Computed values

| crystal | system | functional | result |
|---|---|---|---|
| wurtzite Ga₀.₇₅Sc₀.₂₅N with 4.17% B on the cation sublattice | stress-free, one quasi-random Ga34Sc12B2N48 cell, lowest unconstrained path found for polarization reversal in 48 formula units | r²SCAN+rVV10 | V_TS per cation 23.81 Å^3; transition-state c/a ratio 1.578; computed electronic band gap (at the transition state) 2.62 eV |
| clean TiC(100) | full inhibitor layer of butanethiol (bound by BuSH → C4H9S* + H*), 1.21 nm² cell, 2.5 molecules per nm² | r²SCAN+rVV10 | mean S-Ti bond length to the surface 2.55 Å; mean S-C bond length to the surface 1.80 Å; mean net Bader charge of the largest adsorbed fragment per molecule -0.19 e; Δμ per cell vs. the uninhibited surface (positive for positive end outward) 1.21 e Å |